Computed values

Task: estimate the PBEsol result for Co2CuPtTi2Si6 [Pm] (remark: doubtful: the cell's symmetry or starting geometry may have kept it from a lower structure).
Answer: formation energy -0.33 eV per atom

Q: What does rev-vdW-DF2 give for monoclinic Mo3NbSSe7 [Pm, No. 6]?
A: The formation energy is -0.76 eV per atom.

Q: What does vdW-DF2 give for MgHg6Te7 [R3m] (remark: doubtful: it includes the strain energy of another functional's geometry)?
A: The formation energy is -0.17 eV per atom.

Task: estimate the HSE06 result for rhombohedral In2O6SnZn [R3, No. 146].
Answer: formation energy -1.63 eV per atom

Task: estimate the RPA@PBEsol result for cubic CoRhTiZn [F-43m, No. 216] (remark: doubtful: it includes the strain energy of another functional's geometry).
Answer: formation energy -0.53 eV per atom

Q: What does N12 give for trigonal AsGa6N4P [P3m1, No. 156]?
A: The formation energy is -0.18 eV per atom.

Task: estimate the PBEsol result for orthorhombic N4Ti3V [Cmmm, No. 65].
Answer: formation energy -1.77 eV per atom

Task: estimate the r2SCAN result for tetragonal Hf2Pd9Pt3Sc2 [I4/mmm, No. 139].
Answer: formation energy -0.99 eV per atom

Task: estimate the OFR2 result for rhombohedral zirconium diiodide [R-3, No. 148] (remark: doubtful: it includes the strain energy of another functional's geometry).
Answer: formation energy -1.10 eV per atom
Measurements on ZrI2 (phase not stated) find a formation enthalpy of -259 kJ/mol (298 K).

Task: estimate the r2SCAN result for hexagonal CuLuO2 [P6_3/mmc, No. 194].
Answer: formation energy -2.60 eV per atom

Task: estimate the LAK result for trigonal GePb4Sn [P-3m1, No. 164] (remark: doubtful: it includes the strain energy of another functional's geometry).
Answer: formation energy 0.16 eV per atom

Task: estimate the BEEF-vdW result for trigonal CoO6RuSr [P-31m, No. 162] (remark: doubtful: it includes the strain energy of another functional's geometry).
Answer: formation energy -1.37 eV per atom

Q: What does r2SCAN give for orthorhombic Ir2La2LiMgSi4 [C222, No. 21]?
A: The formation energy is -0.77 eV per atom.

Q: What does PBEsol give for SrZn2InGe [I4mm]?
A: The formation energy is -0.34 eV per atom.

Task: estimate the N12 result for monoclinic C10H8N3O6V [C2, No. 5] (remark: doubtful: it includes the strain energy of another functional's geometry).
Answer: formation energy -0.60 eV per atom

Task: estimate the rMS-RPBEl result for FeTe5 [Cmmm] (remark: doubtful: it includes the strain energy of another functional's geometry).
Answer: formation energy 0.05 eV per atom

Q: What does SevenNet-0 (machine-learned potential) give for orthorhombic Co3Cu5 [Pmm2, No. 25]?
A: The formation energy is 0.08 eV per atom.

Q: What does PBEsol give for rhombohedral AlGa4In2P7 [R3m, No. 160]?
A: The formation energy is -0.34 eV per atom.

Task: estimate the r2SCAN+rVV10 result for tetragonal AuCu2In2NiZr2 [P-4m2, No. 115].
Answer: formation energy -0.41 eV per atom

Q: What does GAM give for cubic CaS3Si [Pm-3m, No. 221]?
A: The formation energy is -0.45 eV per atom.

Q: What does SevenNet-l3i5 (machine-learned potential) give for orthorhombic AuCa8Pd5Zn2 [Fmm2, No. 42] (Fmm2 ordering, 50% unlike pairs)?
A: The formation energy is -0.63 eV per atom.

Q: What does PBEsol give for CoPt2Ni [P4/mmm]?
A: The formation energy is -0.10 eV per atom.

Q: What does MACE-MPA-0 (machine-learned potential) give for orthorhombic Co4Nb3Ru5 [Pmmm, No. 47]?
A: The formation energy is -0.11 eV per atom.

Task: estimate the LDA result for Ca2Ta2O7 [P21] (remark: doubtful: it includes the strain energy of another functional's geometry).
Answer: formation energy -3.45 eV per atom